Simulation summary

Compound  Space group  Theory  Formation energy [eV atom⁻¹]
AuRb₃Si₄  No. 59  DFT (r2SCAN)  -0.21
Ca3Lu4O9  R3  r²SCAN+rVV10  -3.58
La₂PtSi  No. 38  DFT (r2SCAN)  -1.02
pyrochlore Ce₂Nd₂O₇  -  hybrid DFT (HSE06)  -3.41
Ge₄Y₅  No. 62  revTPSS  -1.01
Bi₂O₇Y₂  No. 4  DFT (r2SCAN)  -2.32
Rb4BiSc(IO3)10  C2  DFT (r2SCAN)  -0.86
Hg₃KPd₂  No. 191  DFT (r2SCAN)  -0.26